First-principles data

formula & system & theory & remark & ²⁹Si Fermi contact term [MHz] & A$_{dip}$(²⁹Si) (A∥ = A$_{iso}$ + 2A_dip) [MHz] \\
\hline
Si-I & Ag substitutional (AgSi), charge 0, spin 1/2, about Cs symmetry, nucleus: Si with 4 Si at 2.35 to 2.36 Å, 6.71 Å from the atom with the most spin, mean of 2 alike & DD-PBE0 on HSE06 geometries & not the lowest state that a search found; not HSE06's ground state; may be spin-contaminated; sensitive to the k-mesh; rough, as it's sensitive to the k-mesh; the isotropic part lacks core polarization & -18.3 & -3.82 \\